Simulation summary

RhSi (rhodium monosilicide) in Pnma, interstitial bromine diffusion, Br on the Si site with that atom kicked out in the ground state, along the fastest diffusion direction, [010], HBr and H2 at 1 bar each, assuming a dilute solution and no compound formation by PBEsol + harmonic transition-state theory on rescaled r2SCAN geometries and vibrations (remark: not checked against measurements; the lowest interstitial has a host atom off its site, which may take a high barrier to reach; the small cell strains the interstitial, raising its energy; the small cell strains the saddle, raising its energy; a lower path may have been missed) → log₁₀ of the permeability Φ (atoms m⁻¹ s⁻¹) at 100 °C -92.0, log₁₀ of the permeability Φ (atoms m⁻¹ s⁻¹) at 400 °C -43.5, log₁₀ of the permeability Φ (atoms m⁻¹ s⁻¹) at 800 °C -20.9
pristine Ru(0001), loss peak (mostly the C-O stretch of CO bonded to W; the lower in wavenumber of 2 such) in the infrared difference spectrum (after less before, reacting groups only, field normal to the surface, 20 cm-1 line width) of the step W(CO)5* → W(CO)4* + CO* (earlier: W(CO)6 dissociates at its bond to CO), simulation cell of 1.0 nm² by r2SCAN+rVV10 (remark: not checked against measurements; the product may have lower forms) → lost infrared intensity, normalised to one cell and quoted for a single line of matching height 3.0 km/mol